AuHf6Sb2 in P-62m
functional: DFT-r2SCAN
bandwidth of hyperbolic dispersion: 0.11 eV
interband ε2 averaged over 800–2500 nm: 27

Pt2Pd4Mg2P in I4/mmm
functional: DFT-r2SCAN
bandwidth of hyperbolic dispersion: 0.00 eV
interband ε2 averaged over 800–2500 nm: 41

Ga3Ho in R-3m
functional: DFT-r2SCAN
bandwidth of hyperbolic dispersion: 0.00 eV
interband ε2 averaged over 800–2500 nm: 68

GaCoY2 in Amm2
functional: DFT-r2SCAN
bandwidth of hyperbolic dispersion: 0.00 eV
interband ε2 averaged over 800–2500 nm: 34

ZnRhCa in Pnma
functional: DFT-r2SCAN
bandwidth of hyperbolic dispersion: 0.00 eV
interband ε2 averaged over 800–2500 nm: 30

AlAuNd in Pnma
functional: DFT-r2SCAN
bandwidth of hyperbolic dispersion: 0.00 eV
interband ε2 averaged over 800–2500 nm: 35

BiSrSb in P21/m
functional: r2SCAN+rVV10
bandwidth of hyperbolic dispersion: 0.00 eV
interband ε2 averaged over 800–2500 nm: 32

GaIrNiSc in I-4m2
functional: DFT-r2SCAN
bandwidth of hyperbolic dispersion: 0.00 eV
interband ε2 averaged over 800–2500 nm: 28

TaNi6Zn in P-6m2
functional: DFT-r2SCAN
bandwidth of hyperbolic dispersion: 0.00 eV
interband ε2 averaged over 800–2500 nm: 57

Bi2SnGa2 in I4/mmm
functional: r2SCAN+rVV10
bandwidth of hyperbolic dispersion: 0.00 eV
interband ε2 averaged over 800–2500 nm: 76

RuCuZnAl in Pmmm
functional: DFT-r2SCAN
bandwidth of hyperbolic dispersion: 0.00 eV
interband ε2 averaged over 800–2500 nm: 22

SrCu2AlSe4 in I-42m
functional: DFT-r2SCAN
bandwidth of hyperbolic dispersion: 0.00 eV
interband ε2 averaged over 800–2500 nm: 4.7

AlNi6Ge in P4/mmm
functional: DFT-r2SCAN
bandwidth of hyperbolic dispersion: 0.00 eV
interband ε2 averaged over 800–2500 nm: 61

Ag2Mg10Sr in Fmmm
functional: DFT-r2SCAN
bandwidth of hyperbolic dispersion: 0.00 eV
interband ε2 averaged over 800–2500 nm: 48

AlIr4Sc5 in P4/mmm
functional: DFT-r2SCAN
bandwidth of hyperbolic dispersion: 0.00 eV
interband ε2 averaged over 800–2500 nm: 43

SrMg2InSn in I4mm
functional: DFT-r2SCAN
bandwidth of hyperbolic dispersion: 0.41 eV
interband ε2 averaged over 800–2500 nm: 12